formula  space group  functional  result
ordered Cd0.5Zn0.5O  I4_1/amd, no. 141  r2SCAN  volume 11.6 Å³ per atom
Ta2WMoP4  Pmm2  PBEsol  energy of formation -0.80 eV per atom